First-principles data

r²SCAN run on interstitial O near the interface of SiO2 on Si0.75Ge0.25(001) strained to Si, 1.8 Å into the Si0.75Ge0.25 from interface 1, bonded to 2 Si at charge 0, bonded to 2 Si at charge -2 (remark: one site in one model; shallow levels aren't counted; the defect moves or rebonds away from this site) finished: stable charge across the gap of Si0.75Ge0.25 = 0.00 e